Simulation summary

Calculations on Ag substituting for Al at the Σ5 (310)[001] symmetric tilt grain boundary in CsCl-type RuAl (substituting for Al 2.0 Å from the boundary plane, one solute atom per 0.84 nm²) with r2SCAN (remark: not checked against measurements) yield a segregation energy relative to a substitutional site in bulk RuAl (negative = favorable segregation) of -0.95 eV.

Calculations on P replacing Ru at the coincidence heterointerface of RuAl(110) and the Ti-terminated (111) face of TiN (most open Ru site substituted (one solute per 1.64 nm²), 13:21 commensurate cells, misorientation 11.3°, TiN strains 1.7% and -1.2%) with r2SCAN (remark: not checked against measurements; an idealized interface, with no sites tried inside the TiN; a lower, rearranged form isn't counted) yield a segregation energy relative to a substitutional site in bulk RuAl (negative = favorable segregation) of -0.65 eV.

With r2SCAN, we obtain for S substituting for Ru at the metastable form of the coincidence interface of RuAl(110) with O-terminated α-quartz SiO2(0001) (substituting for Ru 0.5 Å from the interface plane, one solute atom per 1.26 nm², matched at 10:6 surface cells, rotated by 0°, SiO2 strained by 1.1% and -1%) (remark: not checked against measurements; an idealized interface, with no sites tried inside the SiO2; the partner has distorted; the clean interface may be only metastable; a lower, rearranged form isn't counted; the host has moments that may be an artifact; the interface was relaxed in a higher electronic state) a segregation energy relative to a substitutional site in bulk RuAl (negative = favorable segregation) of -3.03 eV.

With RPBE, we obtain for substitutional P on Al sites at the RuAl(110)/3C-SiC(111) interface (Si-terminated SiC) (Γ = 1/1.64 atoms/nm², 13:20 interface supercell, twisted by 16.1°, SiC lattice strained 0.8% and -1.3%) (remark: not checked against measurements; an idealized interface, with no sites tried inside the SiC) a minimum segregation energy over all sites, relative to a substitutional site in bulk RuAl (negative if bound) of -0.47 eV.